simple cubic P, at 2.5 gigapascals by rVV10 => density of states within about 0.2 eV of the Fermi level 0.334 states/eV per atom, mean Fermi velocity 15.34 10⁵ m/s
CoNi5 [P4/mmm], +1.5% biaxial strain in the (001) plane by PBEsol => strain normal to the (001) plane -1.669 %
NaLiInSbS4 [P2/m] by r2SCAN => volume 21 Å³ per atom
C18H10Cl2O2S2 [P-1] by r2SCAN+D3(BJ) => longest distance from C to its first shell of neighbours 1.491 Å
Ti3Pt4Bi4 [I-42m], +2% biaxial strain in the (100) plane by PET-OMAD-S (machine-learned potential) => volume 23 Å³ per atom
CaNi2Sb2 [I4/mmm] by HSE06 (remark: doubtful: it includes the strain energy of another functional's geometry) => formation energy -0.6 eV per atom
Sc4AgNi2Mg [R-3m] by HSE06 => formation energy -0.2 eV per atom
ZrTiSSe3 [Pm], +1.5% uniaxial strain along [001] by r2SCAN+rVV10 => volume 23 Å³ per atom